First-principles data

| crystal | symmetry | method | result |
|---|---|---|---|
| BiZnCoO5 | P2_1/c | r²SCAN+U | absolute value of the spin moment μS at the Co site (SOC included) 2.86 μB |
| MnAu12Zn3 | P-6m2 | r2SCAN meta-GGA | absolute value of the spin moment μS at the Mn site (SOC included) 4.38 μB |
| Ti2NiIr2AgAl2 | P-4m2 | r2SCAN meta-GGA | absolute value of the spin moment μS at the Ni site (SOC included) 0.75 μB |
| Li3TlPa2Se6 | C2/m | r²SCAN+rVV10 | absolute value of the spin moment μS at the Pa site (SOC included) 0.85 μB |
| Na3Cr3TaS8 | C2/m | r2SCAN meta-GGA | absolute value of the spin moment μS at the Ta site (SOC included) 0.34 μB; spin contribution to the total magnetic moment with SOC 0.98 μB per formula unit |
| FePt5Ga2 | Cmmm | r2SCAN meta-GGA | absolute value of the spin moment μS at the Fe site (SOC included) 3.33 μB |
| NpV2PoO8 | Imm2 | r2SCAN meta-GGA | absolute value of the spin moment μS at the Np site (SOC included) 2.86 μB; spin contribution to the total magnetic moment with SOC 4.68 μB per formula unit |
| CuSnVS4 | Imma | r2SCAN meta-GGA | absolute value of the spin moment μS at the V site (SOC included) 1.73 μB |
| Cs2PuI2Br4 | C2/m | r²SCAN+U | absolute value of the spin moment μS at the Pu site (SOC included) 3.88 μB |
| CuHgPu2O8 | P2/m | r²SCAN+U | absolute value of the spin moment μS at the Cu site (SOC included) 0.60 μB; absolute value of the spin moment μS at the Pu site (SOC included) 1.71 μB |
| PuCl2F2 | Cmmm | r²SCAN+rVV10 | absolute value of the spin moment μS at the Pu site (SOC included) 3.25 μB; spin contribution to the total magnetic moment with SOC 3.85 μB per formula unit |
| HfZrAg3 | P4/nmm | r2SCAN meta-GGA | absolute value of the spin moment μS at the Zr site (SOC included) 0.32 μB |
| TlNpBr5 | C2/c | r²SCAN+U | absolute value of the spin moment μS at the Np site (SOC included) 2.82 μB; spin contribution to the total magnetic moment with SOC 2.87 μB per formula unit |
| Tl3CdNi2F9 | P-3m1 | r²SCAN+U | absolute value of the spin moment μS at the Ni site (SOC included) 1.74 μB |
| TlBa2PuF8 | I-4m2 | r²SCAN+U | absolute value of the spin moment μS at the Pu site (SOC included) 4.34 μB; spin contribution to the total magnetic moment with SOC 4.85 μB per formula unit |
| brannerite-type UTi2O6 | - | r²SCAN+U | absolute value of the spin moment μS at the U site (SOC included) 1.59 μB; spin contribution to the total magnetic moment with SOC 1.91 μB per formula unit |